Simulation summary

DFT (LDA) run on CuRu2Hf [P4/mmm, No. 123] finished: formation energy = -0.20 eV/atom
SevenNet-0 (machine-learned potential) run on Ni5Co4Cu3 [Pmm2, No. 25], at 5 GPa finished: volume = 10.9 Å³/atom
hybrid DFT (HSE06) run on NiFeZr4Sb2 [Pm, No. 6] finished: density of states within about 0.2 eV of the Fermi level = 0.531 states/eV per atom
DFT (r2SCAN) run on InAlGa2Mn2 [Pmm2, No. 25], Pmm2 order with 100% unlike pairs finished: magnetic moment = 0.77 μB/atom
r2SCAN+rVV10 run on C6H6N2O2S [P-1, No. 2] finished: electron effective mass = 2.37 m_e
hybrid DFT (HSE06) run on MnPt4Fe5 [P4/mmm, No. 123] finished: formation energy = -0.40 eV/atom
HSE06+D3(BJ) run on C8H10N2O3 [Cc, No. 9], at 8 GPa finished: theoretical band gap = 3.17 eV
PET-OMat-S (machine-learned potential) run on TiCoNi2Ge2 [P4mm] finished: elastic constant C44 = 24.81 GPa, Poisson's ratio (Hill average) = 0.373, longitudinal speed of sound in a polycrystal = 5.037 km/s, transverse speed of sound in a polycrystal = 2.269 km/s, elastic Debye temperature = 320.8 K